Calculated properties

r2SCAN+rVV10 predicts that Zn₂SbBF₄ [Pna2₁] has a calculated band gap of 2.91 eV.
DFT-PBEsol predicts that WTlB₃O₈ [P1] has a heat of formation of -2.17 eV per atom.
DFT (r2SCAN) predicts that TlLi₂CsBr₄ [P4̄m2] has a magnetization M of 0.00 Bohr magnetons per atom.
r2SCAN+rVV10 predicts that SnInCl₃ [R3c] has a volume of 29.5 A^3/atom.